{"compound": "Y₆Ru₅Ag", "space_group": "Immm", "system": "(001) facet, 14.3 Å film", "method": "DFT-HSE06", "remark": "doubtful: it includes the strain energy of another functional's geometry", "specific surface energy [J/m2]": 1.78}
{"compound": "Y₂PdAs₂", "space_group": "P6₃mc", "system": "(112̄0) facet, 4.2 Å film", "method": "rMS-RPBEl", "remark": "doubtful: it includes the strain energy of another functional's geometry", "specific surface energy [J/m2]": 1.06}
{"compound": "Ba₉In₄", "space_group": "I4/m", "system": "(101) facet, 10.8 Å film", "method": "DFT-r2SCAN", "specific surface energy [J/m2]": 0.34}
{"compound": "InGaAl2N4", "space_group": "C2/m", "system": "(010) surface, 7.5 Å film", "method": "DFT-r2SCAN", "specific surface energy [J/m2]": 2.40}
{"compound": "CrRh3", "space_group": "Pm-3m", "system": "(111) surface, 4.3 Å film", "method": "DFT (LDA)", "remark": "doubtful: it includes the strain energy of another functional's geometry", "specific surface energy [J/m2]": 2.72}
{"compound": "BeHg₃Te₄", "space_group": "I4̄2m", "system": "(100) facet, 6.3 Å film", "method": "DFT-HSE06", "specific surface energy [J/m2]": 0.39}
{"compound": "ordered Cd₀.₈Zn₀.₂O", "space_group": "R3m", "system": "(112̄0) facet, 5.2 Å film", "method": "DFT-HSE06", "remark": "doubtful: it includes the strain energy of another functional's geometry", "specific surface energy [J/m2]": 0.78}
{"compound": "Ni₃AuBi₈", "space_group": "R3̄", "system": "(0001) facet, 11.2 Å film", "method": "WC", "remark": "doubtful: it includes the strain energy of another functional's geometry", "specific surface energy [J/m2]": 0.98}